Calculated properties

We ran ωB97M-V//ωB97X-D3(BJ) on gaseous GeClBr3 (name: tribromochlorogermane) and found that its Br 4p share of the orbital emptied by vertical ionization is 100 % and its root-mean-square radius of the orbital emptied by vertical ionization is 2.4 Å. We ran harmonic transition-state theory on rev-vdW-DF2 on the MoO2(C2H5)I + H → MoO2I + C2H6 reaction with all species adsorbed on Mo(110) (remark: this method missed its lab check on barriers; a bond is so stretched that an adsorbate may be little more than its pieces; only an estimate, as no saddle converged) and found that its log10 of the backward rate constant in s⁻¹ (300 °C, per site at unit coverages) is 7.0. We ran ωB97X-D3(BJ) on the reactant complex (RC) for ScCl3 + (CH3)2NNH2 → Sc(CH3N(CH3)NH)Cl2 + HCl (protolysis, gas phase) (spin-zero state) and found that its H-Cl distance (bond that the reaction forms) is 2.79 Å and its H-Cl Mayer bond order (bond that the reaction forms) is 0.02. When gaseous ZnCl(OCH2CF3) (name: chloro(2,2,2-trifluoroethoxo)zinc) is calculated with ωB97M-V without VV10//ωB97X-D3(BJ) (remark: not checked against measurements), the mean static electronic polarizability is 9.91 Å³. When a free-standing 0.61 nm diameter [0001] nanowire of WC (space group P-6m2) (8 atoms per repeat, as W4C4) is calculated with r2SCAN (remark: this method missed its lab check on elements' work functions; partly reconstructed from the ideal cut; magnetic here, unlike the bulk, perhaps spuriously), the work function is 4.75 eV. When the reaction Cl* + SiH2Cl2 → H* + SiHCl3 on Si0.5Ge0.5(100)-(2×1) with the dangling bond of each dimer atom saturated by one Cl (in-plane cell area 1.22 nm²) is calculated with HSE06-D3(BJ)//r2SCAN+rVV10 (remark: not checked against measurements; one random arrangement of the alloy), the reaction energy (from the separated reactants to the adsorbed products) is -0.67 eV, the reaction energy (from the separated reactants to the separated products) is -0.25 eV and the desorption energy of the gaseous product is 0.42 eV. We ran r2SCAN on an In atom (bonded to 5 O; 2.97 Å from the defect) at an O vacancy holding one H (charge -1; as H on metal; the missing O was bonded to 4 In; nearest metals In at 1.9 Å, In at 2.0 Å, In at 2.5 Å, In at 2.7 Å and Ga at 3.6 Å) in amorphous InGaZnO4 with a low mass density of 5.53 g cm⁻³ (remark: such values missed their lab check, which had only other elements; a learned potential made the glass; metals trap two of the electrons, and in HSE06 such forms are almost never as stable as charge +1; includes a lasting rearrangement of the glass; the sign means little, as η is near 1) and found that its quadrupole coupling C_Q of ¹¹⁵In is -290 MHz and its field-gradient asymmetry η is 0.99. We ran r2SCAN-D4//PBE0-D3(BJ) on the gas-phase reaction PH3 + NH3 → PH2(NH2) + H2 (remark: not checked against measurements) and found that its reaction enthalpy at 298 K is 39.7 kJ/mol. When Mo(CO)6 adsorbed on a full inhibitor layer of acetic acid (bound by AcOH + NH2* → C2H3O2* + NH3; 4.3 per nm²) on non-crystalline Si3N4 with 4.3 surface NH2 and 4.3 surface NH per square nanometer (in-plane cell area 1.16 nm²) is calculated with transition-state theory on optB88-vdW//r2SCAN+rVV10 (remark: not checked against measurements; one patch of a glass that a learned potential made; the slab has a lower form; with estimated vibrations), the Arrhenius activation energy of molecular desorption (250 °C) is 0.66 eV, the log10 of the rate constant of molecular desorption in s⁻¹ (150 °C) is 8.5, the log10 of the rate constant of molecular desorption in s⁻¹ (250 °C) is 10.0 and the log10 of the rate constant of molecular desorption in s⁻¹ (350 °C) is 11.0. When the gas-phase dissociative ionization e⁻ + Ta(vinyl)Cl4 → TaCl4 + C2H3⁺ + 2 e⁻ is calculated with PBE0-D3(BJ)//ωB97X-D3(BJ) (remark: not checked against measurements), the thermochemical threshold energy at 0 K is 11.39 eV. We ran ωB97M-V/C-PCM//B3LYP-D4 on the cleavage of the Ge–Si bond by aqueous F⁻ in the GeH(GeH3)2-SiH3 cluster model of SiGe (explicit solvation by 3 extra waters, 1 molar etchant, direct channel, not via an adduct) (remark: this method missed its lab check; the change with temperature is unreliable; ωB97M-V's barriers for Ge and SiGe are far above those from measured etch rates) and found that its log10 of the Eyring rate per bond in s⁻¹ (80 °C, 1 mol/L of etchant) is -15.2. We ran r2SCAN+rVV10//rev-vdW-DF2 on cleavage of chlorine from surface-bound SiHCl3, with SiHCl2 and Cl both staying adsorbed, on C54-TiSi2(111) terminated by silicon (remark: the same calculation in rev-vdW-DF2 missed its lab check; an adsorbed state has a lower form, perhaps behind a barrier; a pose with a barely broken bond is lower; a lower path, on which other bonds change too, may exist) and found that its activation barrier from the adsorbed reactant is 0.72 eV. When SiClF on the Ni/Si-terminated (111) surface of NiSi is calculated with r2SCAN+rVV10//rev-vdW-DF2 (remark: the same calculation in rev-vdW-DF2 missed its lab check; some starts fell apart, so it may be short-lived), the formation energy (against HF(g), SiH4(g), HCl(g) and H2(g)) is -3.05 eV. We ran ωB97M-V//ωB97X-D3(BJ) on the gas-phase dissociation WOS2⁺ (rearranged) → WS2⁺ + O (remark: not checked against measurements) and found that its dissociation energy at 0 K is 5.34 eV. When a single Au adatom at a B step (with a triangular microfacet) of Cu(111) is calculated with r2SCAN+rVV10 (remark: this method missed its lab check on barriers), the hopping barrier on the upper terrace is 0.057 eV, the hopping barrier along the step's foot is 0.446 eV, the barrier for descending the step by a hop, from its upper edge is 0.446 eV, the Ehrlich-Schwoebel barrier by a hop (descent saddle less terrace saddle) is 0.326 eV, the barrier for descending the step by exchange, from its upper edge is 0.196 eV and the Ehrlich-Schwoebel barrier by exchange (descent saddle less terrace saddle) is 0.076 eV. When As substituting for O (As_O) in quartz (silicon dioxide) (space group P3221, No. 154) (N↑ − N↓ equivalent to 0 μB at q = +1 and 1 μB at q = 0) is calculated with HISS (remark: the spin is unsure; a lower state was found), the mass-weighted displacement ΔQ between the charge states (+1/0) is 3.59 amu^½ Å and the largest displacement of an atom between the charge states (+1/0) is 0.30 Å.